First-principles data

DD-PBE0 on HSE06 geometries gives the point defect N_O in orthorhombic Si2N2O (disilicon dinitride oxide) in Cmc2_1, orthorhombic (charge 0, spin 1/2, about Cs symmetry, nucleus: Si with 1 O at 1.62 Å and 3 N at 1.72 to 1.73 Å, 3.14 Å from the atom with the most spin, mean of 2 alike) (remark: the isotropic part lacks core polarization) an isotropic ²⁹Si hyperfine parameter A_iso of 1.10 MHz and an anisotropic HF interaction constant b for ²⁹Si (defined by A∥ = a + 2b) of -0.43 MHz. HSE06 on r2SCAN+rVV10 geometries predicts that an interstitial Li at the 180° domain wall on (010) in polar orthorhombic (Pca21) Hf0.5Zr0.5O2 (with the tetragonal pattern reversed and the polar layers in register, which is locally Pbca, cations ordered in planes that alternate along c, charge +1, defect at (0, 0, 0.5) of the non-polar parent's cell, one defect per 53 Å² of wall) (remark: not checked against measurements; uncorrected for its images' field, which can attract the wall) has an E_bind (defect–wall, positive when attractive) of -0.002 eV and a magnitude of ΔE between the domains on either side of the wall of 0.000 eV. B3LYP-D4/C-PCM with 12 explicit outer waters gives the uncharged aqueous species [Cd(C4H4O6)(H2O)5] (capped trigonal prismatic, singlet, ligand bound by 1 alcohol OH and 1 carboxyl O, protonated at alcohol O and coordinated alcohol O; ligand, in any protonation state: L-tartrate) a mean bond length from Cd to the ligand's alcohol OH of 2.383 Å, an average Cd–O(carboxyl) bond length of 2.399 angstrom, an average Cd–O distance to the coordinated water molecules of 2.403 angstrom, a no. of H-bonds donated to outer H₂O of 9 and a number of H-bonds accepted from outer-shell waters of 6. HSE06-D3(BJ)//r2SCAN+rVV10 gives bis(ethylcyclopentadienyl)ruthenium adsorbed on a full inhibitor layer of methanesulfonic acid (bound by MeSO3H + NH2* → CH3SO3* + NH3; 3.4 per nm²), less one molecule per cell, on amorphous Si3N4 with 4.3 NH2 and 4.3 NH per nm² (1.16 nm² cell) (remark: not checked against measurements; one patch of a glass that a learned potential made; the slab has a lower form) an adsorption energy of the intact molecule, negative when bound of -0.98 eV. rev-vdW-DF2 on r2SCAN+rVV10 geometries predicts that one titanium atom on free-standing graphene with a six-atom hole (one ring) whose 6 rim atoms each carry one hydrogen atom (remark: the same calculation in r2SCAN+rVV10 missed its lab check) has a relative energy of the permeation transition state (reference: isolated atom) of -0.94 eV and a relative energy of the pass-through transition state (zero: adatom on pristine sheet) of 0.82 eV. r2SCAN+rVV10 predicts that the reaction HfCl4 → HfCl3* + Cl* at a full inhibitor layer of benzotriazole (bound by benzotriazole → C6H5N3*; 2.0 per nm²), less one molecule per cell, on bare tungsten(110) (1.48 nm² cell) (remark: not checked against measurements) has a transition-state energy relative to the separated reactants of -2.78 eV, an Ea from the adsorbed state of 0.45 eV, a ΔETS = ETS(with inhibitor) − ETS(without inhibitor), best site on each surface of 0.24 eV and a ΔEr for forming the adsorbed products from the non-interacting reactants of -2.83 eV. binary-encounter-Bethe (BEB) theory on Hartree-Fock orbitals with an ωB97M-V threshold predicts that gaseous ZnFBr (name: bromofluorozinc) (remark: not checked against measurements) has a maximum total electron ionization cross section σ_max of 7.29 Å² and an electron impact energy at maximum σ_ion of 80 eV. a collision-limit estimate on ωB97M(2)//PBE0-D3(BJ) gives the gas-phase reaction SnH2Me2 → SnHMe2 + H (remark: not checked against measurements) a log10(k∞,max/s⁻¹) at 200 °C of -18.5, a log10(k∞,max/s⁻¹) at 300 °C of -12.3 and a log10(k∞,max/s⁻¹) at 400 °C of -7.9. r2SCAN+rVV10 predicts that a surface Ru atom (bonded to 6 Al and 4 Ru, and to N of the adsorbate; 0.1 Å above the adsorbate-free surface's top heavy atom; one of 2 alike) beside adsorbed atomic N on bare (110) face of RuAl (coverage 1.00 per nm²) has a shortest Ru–Al bond length of 2.59 angstrom, a distance from Ru to its farthest bonded Al neighbor of 2.70 angstrom, a smallest bond length d(Ru–Ru) of 2.86 angstrom, a max. Ru-Ru bond distance of 3.00 angstrom and a surface–adsorbate Ru–N bond length of 1.85 angstrom. r2SCAN-D4/SMD//B3LYP-D4 gives Si–N bond cleavage by aqueous H2F3⁻ in the silicon nitride cluster model Si(NH2)3-NHSiH3 (3 further explicit waters, etchant at 1 mol/L, associative path) (remark: this method missed its lab check) a G(reactant complex) − G(separated reactants) at 25 °C of -12.4 kJ/mol, a relative Gibbs energy of TS1 (Si-F formation, 25 °C, separated reactants taken as zero) of 12.1 kJ/mol, a Gibbs free energy at 25 °C of adduct intermediate Int1 referenced to the infinitely separated reactants of -50.9 kJ/mol, a relative Gibbs energy of TS2 (2 H transfers, 25 °C, separated reactants = 0) of -24.2 kJ/mol, a G_rel of intermediate 2 (adduct, 25 °C, reference: reactants at infinite separation) of -41.1 kJ/mol and a Gibbs free energy of TS3 (Si-N bond cleavage) relative to the separated reactants at 25 °C of -16.3 kJ/mol. binary-encounter-Bethe (BEB) theory on Hartree-Fock orbitals with an ωB97M-V threshold predicts that gaseous WSF3 (name: trifluorosulfidotungsten) (remark: not checked against measurements; Hartree-Fock's electronic state may differ from DFT's) has a maximum total electron ionization cross section σ_max of 9.55 Å² and an electron impact energy at maximum σ_ion of 92 eV. scalar-relativistic LDA predicts that an isolated pair of neutral Cu and Cd atoms (lowest electronic state found, head-on collision, by centre-of-mass energy) (remark: not checked against measurements) has a minimum approach distance at an energy of 1 eV of 1.900 angstrom, a minimum approach distance at an energy of 3 eV of 1.778 angstrom, a minimum approach distance at an energy of 10 eV of 1.576 angstrom, a minimum approach distance at an energy of 30 eV of 1.353 angstrom, a minimum approach distance at an energy of 100 eV of 1.094 angstrom and a minimum approach distance at an energy of 300 eV of 0.851 angstrom. rev-vdW-DF2 on r2SCAN+rVV10 geometries predicts that the reaction Al-O + H2O → Al-OH + H-O of one molecule with one Al-O bond in amorphous-phase Al2SiO5 (at one 1.81 Å bond picked as typical, with the attacked Al bonded to 4 O, and the leaving O to 3 Al at angles of 110° and 115° to the bond) (remark: barely checked against measurements; a learned potential made the glass; other bonds change too; probably about 0.2 eV too low, to judge by coupled cluster on molecules; the search is unsure in glasses with a metal; includes the molecule's move from another atom, where it may react more easily; the attacked bond doesn't fully break) has an activation barrier ΔE‡ referenced to the molecule's most stable precursor state at the bond of 1.92 eV. DFT (PBEsol) predicts that Ti substituting for Rh at the Σ3 (112)[1-10] symmetric tilt grain boundary in CsCl-type RhAl (one solute atom per 0.87 nm²) (remark: not checked against measurements) has a Rice-Wang change in cleavage work per impurity atom (negative when embrittling), impurity at its minimum-energy site on either cleaved surface of -1.02 eV. DFT (PBEsol) gives a random distribution of P on the Si sublattice of tetragonal MoSi2 (molybdenum disilicide) in I4/mmm, tetragonal (5.8 per 100 lattice sites, or 9% of the Si sites) a ρ of 6.38 g/cm^3 and a relative volume difference from the pristine crystal with the same number of sites (uncertain by 0.5 percentage points or more) of -0.2 %. HSE06 on r2SCAN geometries predicts that an O atom (bonded to 3 In and 1 Zn; 2.97 Å from the defect) at interstitial H (charge +1; as a hydroxyl; nearest metals Zn at 2.4 Å, In at 2.6 Å, Ga at 2.6 Å, In at 2.8 Å and In at 3.1 Å) in a-InGaZnO (In:Ga:Zn = 5:1:3) (remark: such values missed their lab check; a learned potential made the glass) has an oxygen-17 quadrupolar coupling C_Q of 2.41 MHz. r2SCAN on PBEsol geometries gives amorphous solid Re2Al (melt-quenched) (remark: not fully relaxed; a learned potential made the glass) a total DOS per atom at the Fermi energy of 0.59 states/(eV atom) and an energy above the I4/mmm crystal of 0.340 eV/atom. r2SCAN+rVV10 gives 1,3-diisopropyltriazene adsorbed on bare Cu(111) (coverage 0.67 per nm², intact) a slab deformation energy of 0.15 eV, an adsorbate deformation energy of 0.18 eV, an interaction energy (E_int) of the distorted fragments, adsorbate and surface of -1.87 eV and a dispersion component of the adsorption energy from the nonlocal correlation functional of -0.65 eV. r2SCAN-D4//ωB97X-D3(BJ) predicts that the gas-phase dissociation Ni(EtCp)2 → Ni(EtCp) + EtCp (remark: not checked against measurements) has a bond dissociation energy (BDE) at 0 K of 3.81 eV. HSE06 hybrid DFT gives the point defect Ru_Si in 4H-silicon carbide in P6_3mc, hexagonal (in its lowest form at each charge) (remark: not checked against measurements) a (0/-1) charge transition level above the VBM at -1.5% hydrostatic volume change of 2.708 eV, a (0/-1) charge transition level above the VBM at +1.5% hydrostatic volume change of 2.665 eV, a thermodynamic transition level ε(0/-1) relative to the valence band maximum under -2% biaxial strain in the (001) plane of 2.554 eV, a thermodynamic transition level ε(0/-1) relative to the valence band maximum under +2% biaxial strain in the (001) plane of 2.628 eV, a thermodynamic transition level (0/-1) relative to the valence band maximum, uniaxial stress along [100] giving -1% strain, energetically preferred orientation of 2.610 eV and a thermodynamic transition level (0/-1) relative to the valence band maximum, uniaxial stress along [100] giving +1% strain, energetically preferred orientation of 2.658 eV. r2SCAN-D4//ωB97X-D3(BJ) predicts that WBr4⁺ formation from gas-phase WOBr4 (e⁻ + WOBr4 → WBr4⁺ + O + 2e⁻) (remark: not checked against measurements) has an Eth (thermochemical, 0 K) of 13.83 eV. ωB97X-D3(BJ) predicts that gaseous TaCl4(OSiH3) (name: tetrachloro(siloxo)tantalum) has a θ_max(Cl–Ta–O) of 117 °. r2SCAN+rVV10//rev-vdW-DF2 predicts that the reaction SiH3Cl* → SiH3* + Cl* on Si-terminated ZrSi2(021) (axes c < a < b) (remark: not checked against measurements) has a ΔrE for separately adsorbed species of -1.72 eV. r2SCAN meta-GGA gives interstitial H in non-crystalline InGaZnO4 (charge -1, as a hydroxyl whose O is bonded to Zn at 2.01 Å, Zn at 2.08 Å, In at 2.44 Å, with the next O 2.2 Å from H) (remark: a learned potential made the glass; this method's wavenumbers just missed their lab check) a harmonic O-H stretching frequency of 3518 1/cm, a d(O–H) of 0.979 angstrom and a Bader net charge on hydrogen of 0.61 e.